According to PET-OMAD-S (machine-learned potential), the point defect P_{Te} (site 3 of 3) in Sc5SiTe5 (P-1, No. 2) (1 in every 15 substituted) has an energy of substitution of 0.22 eV.

At the HSE level, the point defect Re_{Ta} in rock-salt TaC (1 in every 16 substituted) (remark: doubtful: it includes the strain energy of another functional's geometry) shows an energy of substitution of 3.03 eV.

According to HSE, the point defect Sr_{Ca} in Ca2YPt9 intermetallic (C2/m, No. 12) (1 in every 6 substituted) has an energy of substitution of 0.37 eV.

According to GGA-PBEsol, the point defect Sn_{Te} in stannite-type Cu2ZnSiTe4 (1 in every 16 substituted) has an energy of substitution of 1.43 eV.

According to HSE, Y substituting for La (14-fold site) in La3Ir2 (R-3) (1 in 18) (remark: doubtful: it includes the strain energy of another functional's geometry) has an energy of substitution of -0.40 eV.

At the PET-OMat-S (machine-learned potential) level, the point defect B_{C} (site 2 of 2) in CsCaCO3F (P-62m, No. 189) (1 in every 6 substituted) shows an energy of substitution of -0.82 eV.

According to HSE, the point defect Hf_{Y} in cesium yttrium zinc telluride CsYZnTe3 (Cmcm, No. 63) (1 in every 6 substituted) (remark: doubtful: it includes the strain energy of another functional's geometry) has an energy of substitution of 2.83 eV.

According to LDA, the point defect P_{N} in Zr6CN (P-31c, No. 163) (1 in every 4 substituted) (remark: doubtful: it includes the strain energy of another functional's geometry) has an energy of substitution of 2.33 eV.

According to HSE, the point defect Cl_{Se} in platinum bismuth selenide PtBi2Se (R-3m, No. 166) (1 in every 7 substituted) (remark: doubtful) has an energy of substitution of -0.79 eV.

According to r2SCAN+rVV10, the point defect Mn_{Co} (site 1 of 2) in tavorite LiCoSO4F (1 in every 4 substituted) has an energy of substitution of -1.90 eV.

According to r²SCAN, the point defect Pb_{Sb} in silver copper antimonide AgCuSb (P4/nmm, No. 129) (1 in every 8 substituted) has an energy of substitution of 0.24 eV.

At the GGA-PBEsol level, the point defect Sn_{In} (next to 2 As and 2 P) in In4AlPAs4 (I-4m2, No. 119) (1 in every 12 substituted) (remark: doubtful: it relaxed to a cell whose proportions differ from the given one's by over 8%) shows an energy of substitution of 0.96 eV.

According to HSE, the point defect Bi_{S} in lanthanum copper sulfide LaCu3S3 (R-3, No. 148) (1 in every 12 substituted) has an energy of substitution of 3.41 eV.

According to GGA-PBEsol, the point defect Pb_{In} in indium aluminum antimonide InAlSb2 (R3m, No. 160) (-1% (0001) biaxial strain ({111} of the parent cubic lattice), 1 out of 7 replaced) (remark: doubtful) has an energy of substitution of 0.82 eV.

At the LDA level, O substituting for Cl (4-fold site) in KCdCl3 (Imma) (1 in 18) (remark: doubtful: it includes the strain energy of another functional's geometry) shows an energy of substitution of 2.26 eV.

According to r²SCAN, Mn substituting for Si in Ir2Si (Pnma) (1 in 8) has an energy of substitution of 1.02 eV.